First-principles data

DFT (LDA) gives ordered Mg<sub>0.25</sub>Zn<sub>0.75</sub>CN<sub>2</sub> in R-3m a mean atomic volume of 10 Å³/atom.

DFT (r2SCAN) gives Ti<sub>4</sub>N<sub>3</sub> in Cmmm a length of lattice vector a of 5.967 Å, a lattice constant b of 8.423 Å, a cell length c of 3.000 Å, a mass density of 5.142 g cm⁻³ and a mean nearest-neighbour (NN) spacing of 2.079 Å.

MS2 gives W<sub>6</sub>TaNb<sub>2</sub> in C2/m a DOS within ~0.2 eV of E<sub>F</sub> of 0.414 states/eV per atom.

DFT (r2SCAN) predicts that Pt<sub>4</sub>FeZr in F-43m has a net spin moment of 0.5 Bohr magnetons per atom.

HSE06+D3 gives InBiS<sub>3</sub> in R3m an electron effective mass of 0.25 m_0.

PET-OMAD-S (machine-learned potential) gives LuPt2Al in Fm-3m a minimum optical phonon frequency ω<sub>min</sub> at the Γ point (imaginary modes negative) of 58.07 cm^-1.

DFT-PBEsol predicts that Au5AgSb in P4/mmm (-4.5% biaxial strain in the (100) plane) has a mean atomic volume of 19 Å³/atom.

DFT-PBEsol gives GaIr<sub>7</sub> in Fm-3m a mean atomic volume of 14 Å³/atom.